- ST12 germanium (101), Ge-terminated, with 2 Ge beneath: DFT (r2SCAN) specific surface energy 0.80 J/m^2 [measured: Ge (Fd-3m): surface energy = 1.06 J/m² ({111} implied)]
- Nb8Ru in I4/mmm, (101) surface, ending in half a plane of Nb2Ru over 3 Nb: DFT (r2SCAN) specific surface energy 2.72 J/m^2
- Fe2Te2Y5 (001) in Cmcm, #63, Te-terminated, with Y beneath: r²SCAN+rVV10 specific surface energy 0.72 J/m^2
- Al2Ge2La (10-11) in P-3m1, #164, Al-terminated, with Ge beneath: DFT (r2SCAN) specific surface energy 0.73 J/m^2
- rocksalt yttrium monoselenide (110), terminated by a half-occupied layer of YSe, with YSe beneath: DFT (r2SCAN) specific surface energy 0.81 J/m^2
- SrLaAgSeS2 in Cmcm, (011) surface, ending in Ag over S: r²SCAN+rVV10 specific surface energy 0.61 J/m^2
- MoSi (100) in P4/nmm, #129, terminated by a half-occupied layer of MoSi, with MoSi beneath: DFT (r2SCAN) specific surface energy 2.97 J/m^2
- Ga5Mn2 (100) in P4/mbm, #127, terminated by a half-occupied layer of Ga, with Ga and Mn beneath: DFT (r2SCAN) specific surface energy 1.03 J/m^2
- CoNb2(P2O7)3 in P21/c, (010) surface, ending in O over O, half a plane of O and O: r²SCAN+U specific surface energy 0.87 J/m^2
- CuF2O3W (10-1) in P2_1/m, #11, terminated by 2 F, with W beneath: DFT (r2SCAN) specific surface energy 0.62 J/m^2
- CaGa2Pt (001) in Cmcm, #63, Ga-terminated, with CaPt beneath: DFT (r2SCAN) specific surface energy 1.15 J/m^2
- AuCrTe4 (10-1) in P2/m, #10, terminated by a half-occupied layer of Au, with Te beneath: r²SCAN+rVV10 specific surface energy 0.57 J/m^2
- IrSi2Y (103) in Immm, #71, YSi2-terminated, with 2 Si beneath: DFT (r2SCAN) specific surface energy 1.43 J/m^2
- B2CMn2Y2 (20-1) in C2/m, #12, terminated by a half-occupied layer of C, with Y beneath: DFT (r2SCAN) specific surface energy 2.22 J/m^2
- BiBr4Te2 (-111) in P-1, #2, Br-terminated, with Br and Br beneath: r²SCAN+rVV10 specific surface energy 0.18 J/m^2
- Ag2Ge4Pd2Sr3 (100) in Immm, #71, Ag2Ge4Pd2Sr3-terminated, with Ag2Ge4Pd2Sr3 beneath: DFT (r2SCAN) specific surface energy 0.93 J/m^2
- ZrI3 in P63/mcm, (11-20) surface, ending in I (out of 3 I) over 2 I (out of 3 I) and 2 Zr: r²SCAN+rVV10 specific surface energy 0.14 J/m^2
- Sc5Se8 (31-2) in C2/m, #12, Se-terminated, with Se and Sc beneath: r²SCAN+rVV10 specific surface energy 0.58 J/m^2
- Ga3N2Sc7 (010) in Cmmm, #65, Sc-terminated, with Ga beneath: DFT (r2SCAN) specific surface energy 0.84 J/m^2
- GeLi2O4Rb2 (101) in P-1, #2, Li-terminated, with 2 Rb beneath: DFT (r2SCAN) specific surface energy 0.38 J/m^2
- Ca2O4Pd (120) in Pbam, #55, terminated by a half-occupied layer of Pd, with O beneath: DFT (r2SCAN) specific surface energy 1.53 J/m^2
- Bi2Pb2Te5 (10-10) in P-3m1, #164, terminated by Te (out of BiTe2), with BiTe (out of BiTe2) and Pb2Te beneath: r²SCAN+rVV10 specific surface energy 0.49 J/m^2
- AsOYZn (001) in P4/nmm, #129, terminated by a half-occupied layer of Zn, with As beneath: DFT (r2SCAN) specific surface energy 1.25 J/m^2
- NbSc2 (20-1) in C2/m, #12, Sc-terminated, with Sc and Nb beneath: DFT (r2SCAN) specific surface energy 1.37 J/m^2
- GaO3Sc (100) in C2/c, #15, Ga-terminated, with O beneath: DFT (r2SCAN) specific surface energy 1.17 J/m^2
- CaV2O6 in C2/m, (20-1) surface, ending in O over V: DFT (r2SCAN) specific surface energy 0.44 J/m^2
- AsPPt (100) in P2_13, #198, AsP-terminated, with Pt beneath: DFT (r2SCAN) specific surface energy 1.41 J/m^2
- PdSe3Si (001) in C2/m, #12, Se-terminated, with Si beneath: r²SCAN+rVV10 specific surface energy 0.16 J/m^2
- alpha-zirconium oxide phosphate (001) in C2/m, #12, ZrO3-terminated, with OP beneath: DFT (r2SCAN) specific surface energy 0.81 J/m^2
- nickel bismuthide (010) in Cmcm, #63, Bi-terminated, with Ni beneath: DFT (r2SCAN) specific surface energy 0.40 J/m^2
- Ir3La2Mn (10-11) in R-3m, #166, terminated by a half-occupied layer of Ir, with La beneath: DFT (r2SCAN) specific surface energy 1.45 J/m^2
- Ge2MgSr3 (121) in Ibam, #72, Sr-terminated, with Sr and SrMg beneath: DFT (r2SCAN) specific surface energy 0.51 J/m^2